First-principles data

When gaseous SnMe3(SiCl3)⁻ (doublet, anion of: trimethyl(trichlorosilyl)tin) is calculated with ωB97X-D3(BJ), the largest C–Sn–Si bond angle is 122 degrees.